{"formula": "amorphous Si67N33 at 2.565 g/cm³", "xc": "r2SCAN+rVV10", "remark": "a learned potential made the glass", "Young's modulus [GPa]": 163.948, "average coordination number": 3.657, "bond length averaged over all bonds [Å]": 2.037, "ΔE_form [eV/atom]": -0.452, "pressure [GPa]": -2.263}
{"formula": "SiB:H glass (38 at.% Si, 37 at.% B and 25 at.% H, mass density 2.259 g cm⁻³)", "xc": "r2SCAN+rVV10", "remark": "a learned potential made the glass", "Young's modulus [GPa]": 121.996, "average coordination number": 5.019, "bond length averaged over all bonds [Å]": 2.008, "ΔE_form [eV/atom]": 0.164, "pressure [GPa]": 6.102}